Computed values

At the HSE06 level, tetragonal Cu₃InSb₂ (I4/mmm, no. 139) shows a lowest optical phonon at the zone centre (negative if imaginary) of -35.45 cm⁻¹.
At the r²SCAN+SOC level, weberite-type La₃TaO₇ (Cmcm, no. 63) (ε_[010] = -1%, uniaxial) shows a volume of 14.9 Å³/atom.
According to SevenNet-l3i5 (machine-learned potential), tetragonal Ba₃InO₄F (I4/mcm, no. 140) has an elastic constant C44 of 16.19 GPa, a Poisson's ratio (Hill average) of 0.345, a longitudinal speed of sound in a polycrystal of 4.084 km/s, a transverse speed of sound in a polycrystal of 1.986 km/s and an elastic Debye temperature of 248.9 K.
According to r²SCAN, tetragonal SrMgO₂ (P4/nmm, no. 129) has an electron effective mass of 0.56 m_e.
At the PBEsol+SOC level, rhombohedral RbCrS₂ (R3m, no. 160) ((101̄0)-plane biaxial strain: -2%) shows a magnetic moment of 0.75 μB/atom.
At the r²SCAN level, orthorhombic Hg₃Se₂Te (Imm2, no. 44) shows a lowest optical phonon at the zone centre (negative if imaginary) of 17.39 cm⁻¹.
According to GGA-PBEsol, MgYCu2 (P4/mmm) has a density of states within about 0.2 eV of the Fermi level of 0.536 states/eV per atom, a mean Fermi velocity of 5.720 10⁵ m/s, a shear modulus (Hill average) of 31.55 GPa, a Young's modulus (Hill average) of 82.64 GPa, an elastic constant C11 of 96.15 GPa and an elastic constant C12 of 59.06 GPa.
According to HSE06, CuAgCdSnS4 (I-4) has an electron effective mass of 0.15 m_e.
According to WC, monoclinic Rb₂GeF₂Cl₄ (C2/m, no. 12) has an electron effective mass of 0.84 m_e.
According to PET-OMat-S (machine-learned potential), Fe8Ga (I4/mmm) has a volume of 11.7 Å³/atom.
According to HSE03, monoclinic MnPdNi₂ (C2/m, no. 12) (remark: doubtful: it relaxed to a cell whose proportions differ from the given one's by over 8%) has a magnetic moment of 1.51 μB/atom.
At the GGA-PBEsol level, orthorhombic AlBAsSb (Pmm2, no. 25) shows a volume of 20.6 Å³/atom.
At the HSE06 level, KRhO2 (P-3m1) (remark: without LO-TO splitting) shows a highest zone-center phonon of 524 cm-1.
According to EAM (force field), tetragonal Ti₂AlAg (P4/mmm, no. 123) (remark: without LO-TO splitting) has a highest zone-center phonon of 268 cm-1.
At the GGA-PBEsol level, tetragonal Mg₂HfZr₃In₆ (I4mm, no. 107) shows a formation energy of -0.25 eV/atom.
According to GGA-PBEsol, orthorhombic Ta₅V (Cmmm, no. 65) ((010)-plane biaxial strain: +2.25%) (remark: without LO-TO splitting) has a highest zone-center phonon of 211 cm-1.
According to r²SCAN, Hg2ZnSe3 (Imm2) has a lattice constant a of 4.221 Å, a density of 7.199 g/cm³, a mean distance to the nearest neighbour of 2.529 Å and a mean distance from Hg to its 4 nearest neighbours of 2.670 Å.
According to rVV10, rhombohedral PbHgSe₂ (R3m, no. 160) has a hole mass (harmonic mean over directions) of 0.807 m_e.
At the MS1 level, monoclinic CsC₂O₂ (C2/m, no. 12) shows a volume of 20.0 Å³/atom.
At the OFR2 level, cubic TaIr₂In (Fm3̄m, no. 225) shows a volume of 16.4 Å³/atom.
At the SCAN level, cubic LiYAuTl (F4̄3m, no. 216) shows a volume of 19.7 Å³/atom.
At the r²SCAN level, trigonal TaV₃Zn₂C₂ (P3m1, no. 156) shows a density of states within about 0.2 eV of the Fermi level of 0.471 states/eV per atom.
According to TASK, orthorhombic diphosphorus pentaselenide (P₂Se₅) (Fdd2, no. 43) has a hole mass (harmonic mean over directions) of 1.078 m_e.
At the GGA-PBEsol level, orthorhombic HfZrAu₂ (Pmmm, no. 47) shows a resistivity at 300 K of 22.7 μΩ cm.
At the HSE06+D3(BJ) level, monoclinic NbZnI₄ (C2/m, no. 12) (constrained to the NbCdI₄ lattice) shows a density of states within about 0.2 eV of the Fermi level of 0.540 states/eV per atom.
At the r²SCAN level, PbLaZnNbO6 (R3) shows a hole mass (harmonic mean over directions) of 2.126 m_e, a shear modulus (Hill average) of 48.82 GPa, a Young's modulus (Hill average) of 129.0 GPa, a Poisson's ratio (Hill average) of 0.321 and a longitudinal speed of sound in a polycrystal of 4.930 km/s.
At the MACE-MPA-0 (machine-learned potential) level, rhombohedral SrMgInZn (R3m, no. 160) (remark: without LO-TO splitting) shows a highest zone-center phonon of 226 cm-1.
At the r²SCAN level, orthorhombic La₂PdSi (Amm2, no. 38) (constrained to the La₂CuSi lattice) shows an electron-phonon coupling constant λ of 0.779 and an electrons' mean free path at 300 K of 2.407 nm.
At the r²SCAN+SOC level, orthorhombic AuAgIn₃Sn (Pmm2, no. 25) (under 3 GPa pressure) shows a volume of 23.1 Å³/atom.
According to r²SCAN+SOC, tetragonal W₂Ru (P4/mmm, no. 123) has a density of states within about 0.2 eV of the Fermi level of 1.118 states/eV per atom.
At the r²SCAN+rVV10 level, orthorhombic SnGe₄ (Imma, no. 74) ((100)-plane biaxial strain: +1.2%) shows a density of states within about 0.2 eV of the Fermi level of 0.041 states/eV per atom, an energy relative to the unstrained cell of 2.992 meV/atom and a mean in-plane stress, positive in tension of 1.583 GPa.
According to HSE06, monoclinic SnSi₄Ge₂C (Pm, no. 6) has a volume of 19.4 Å³/atom.